HSE06 run on monoclinic ZrO2 [P21/c], La on Zr's site next to Si on Zr's site, charge 0, spin 1/2, about C1 symmetry, nucleus: Zr with 7 O at 2.08 to 2.27 Å, 2.27 Å from the atom with the most spin (remark: a lower, rearranged state exists) finished: C_Q(⁹¹Zr) = -34.9 MHz, EFG asymmetry parameter η = 0.26, Voronoi spin population of the atom = -0.014 electrons, spin-up minus spin-down s occupation in the atom's PAW sphere = -0.002 electrons, PAW-sphere p spin population of the atom = -0.001 electrons, d-orbital spin population in the atom's PAW sphere = -0.010 electrons
PBEsol run on Pd at the (10-11)[1-210] symmetric tilt grain boundary of hcp Ru, one segregated atom for every 0.66 nm² of boundary (remark: the same calculation in r2SCAN missed its lab check) finished: minimum segregation energy over all sites, relative to a substitutional site in bulk Ru (negative if bound) = -0.12 eV
r2SCAN run on a-In–Ga–Zn–O with cation ratio In:Ga:Zn = 2:3:1, O atom (bonded to 1 In, 1 Ga and 1 Zn; 2.78 Å from the defect) at an O vacancy holding one H (charge +1; as H on metal; the missing O was bonded to 1 In and 2 Ga; nearest metals Ga at 1.8 Å, In at 1.9 Å, Ga at 2.8 Å, Ga at 3.3 Å and Ga at 3.4 Å) (remark: such values missed their lab check; a learned potential made the glass) finished: C_Q (e²qQ/h) of ¹⁷O = 5.48 MHz, EFG asymmetry parameter η = 0.63
HSE06-D3(BJ)//r2SCAN+rVV10 run on germanium (100)-(2×1) surface whose dimers each carry one OH and one H, with OH always on the same side of the row, etch step (*Ge)2(*GeH)Ge(OH) + HCl(g) → (*Ge)(*GeH)GeCl(OH) + *GeH (HCl breaking the Ge-Ge back bond), at the Ge whose 2.45 Å bond ruptures, initially bound to O at 1.80 Å and to Ge at 2.44, 2.45 and 2.52 Å, lateral cell area 1.28 nm² (remark: its k-points omit Γ, so the gap may be too wide) finished: calculated E_gap (thin slab, incl. surface states, before reaction) = 1.77 eV, energy of the highest occupied state of the initial slab, referenced to vacuum = -5.32 eV, slab LUMO energy vs. vacuum before the reaction step = -3.55 eV, calculated thin-slab band gap including surface states with the products adsorbed = 1.77 eV